At the PBE level, Ac2Cs3Br9 [P321] shows a mass per unit volume of 3.79 g/cm³, a formation energy ΔE_cp relative to the most competing phases of 64 meV atom⁻¹ and an E_coh of 3.51 eV/atom.

According to r2SCAN+U, TcFeF7 [Cm] has a mass per unit volume of 3.86 g/cm³.

At the r2SCAN level, CrThSe3 [Pnma] shows a mass per unit volume of 7.26 g/cm³, a formation energy ΔE_cp relative to the most competing phases of 3 meV atom⁻¹ and an E_coh of 4.92 eV/atom.

According to r2SCAN+rVV10, Fe2KP2 [I4/mmm] has a mass per unit volume of 3.70 g/cm³, a formation energy ΔE_cp relative to the most competing phases of -24 meV atom⁻¹, an E_coh of 4.04 eV/atom and a density of states at the Fermi level of 0.45 per eV per atom.

At the PBE level, Ir3Ru5Y4B8 [C2] shows a mass per unit volume of 8.71 g/cm³, a formation energy ΔE_cp relative to the most competing phases of -7 meV atom⁻¹, an E_coh of 6.78 eV/atom and a density of states at the Fermi level of 0.24 per eV per atom.

According to PBEsol, Be5ScC3F [R3m] has a mass per unit volume of 2.94 g/cm³.

According to r2SCAN, AlLa [Pm-3m] has a mass per unit volume of 4.97 g/cm³, a formation energy ΔE_cp relative to the most competing phases of 85 meV atom⁻¹, an E_coh of 4.14 eV/atom and a density of states at the Fermi level of 0.27 per eV per atom. In the lab, AlLa (Cmcm) shows a density of 5.145 g/cm³ (X-ray density).

According to r2SCAN, Mn2NiSe4 [Fd-3m] has a mass per unit volume of 5.74 g/cm³, a formation energy ΔE_cp relative to the most competing phases of 15 meV atom⁻¹, an E_coh of 3.69 eV/atom and a density of states at the Fermi level of 0.48 per eV per atom.